DFT results

The (110) surface of V3CoNi2 [P4/mmm, no. 123] (thickness t = 8.9 Å) was studied in DFT (PBEsol), where its electronic density of states near the Fermi level (within about 0.2 eV) equals 1.123 states/eV per atom.
Within r2SCAN+SOC, HfCuGe2 [P4/nmm, no. 129] is found to have an electronic density of states near the Fermi level (within about 0.2 eV) of 0.367 states/eV per atom.